{"compound": "tetragonal Zr₂NiAl₈", "space_group": "P4/mmm", "system": "Va_Al (q = 0) center (site 2 of 3), 33-atom cell, from the pure elements", "method": "TM", "remark": "doubtful: it includes the strain energy of another functional's geometry", "E_f [eV]": 1.53}
{"compound": "hexagonal BaAlBO₃F₂", "space_group": "P6₃/m", "system": "Va_O (q = 0) center, 48-atom cell, from the pure elements", "method": "HSE06", "remark": "doubtful: it includes the strain energy of another functional's geometry", "E_f [eV]": 6.33}
{"compound": "tetragonal In₂AlTe₄", "space_group": "I-42m", "system": "Alᵢ (q = 0) center, 28-atom cell, from the pure elements", "method": "optB88-vdW", "E_f [eV]": 1.10}
{"compound": "trigonal NbVI₆", "space_group": "P-31m", "system": "Nb_I (q = 0) center, 24-atom cell, from the pure elements", "method": "HSE06+D3(BJ)", "remark": "doubtful: it includes the strain energy of another functional's geometry", "E_f [eV]": 4.89}
{"compound": "tetragonal Mg₃La₄Ag", "space_group": "P4/mmm", "system": "Va_La (q = 0) center (14-fold site), 32-atom cell, from the pure elements", "method": "LDA", "remark": "doubtful: it includes the strain energy of another functional's geometry", "E_f [eV]": 1.30}
{"compound": "trigonal In₂GaTe₃", "space_group": "P-3m1", "system": "Va_In (q = 0) center, 24-atom cell, from the pure elements", "method": "LAK", "remark": "doubtful: it includes the strain energy of another functional's geometry", "E_f [eV]": -0.07}
{"compound": "hexagonal SrRh₆As₄", "space_group": "P-6m2", "system": "Va_Rh (q = 0) center (11-fold site), 33-atom cell, from the pure elements", "method": "MACE-MPA-0 (machine-learned potential)", "E_f [eV]": 1.29}
{"compound": "Y4Se5Te", "space_group": "C2/m", "system": "neutral F interstitial, 30-atom cell, from the pure elements", "method": "r2SCAN", "E_f [eV]": -2.46}
{"compound": "hexagonal HfTaNi₆", "space_group": "P-6m2", "system": "Va_Ni (q = 0) center (site 2 of 2), 24-atom cell, from the pure elements", "method": "HSE06", "remark": "doubtful: it includes the strain energy of another functional's geometry", "E_f [eV]": 1.83}
{"compound": "MgSc2Al9", "space_group": "P4/mmm", "system": "neutral Sc vacancy, 48-atom cell, from the pure elements", "method": "r2SCAN", "E_f [eV]": 2.35}
{"compound": "tetragonal Ca₂Pt₃ZnSi₄", "space_group": "P-4m2", "system": "Va_Si (q = 0) center (site 3 of 3), 40-atom cell, from the pure elements", "method": "r2SCAN", "E_f [eV]": 1.62}
{"compound": "monoclinic ScHf₃Te₈", "space_group": "C2/m", "system": "Nᵢ (q = 0) center, 24-atom cell, from the pure elements", "method": "rev-vdW-DF2", "E_f [eV]": 0.19}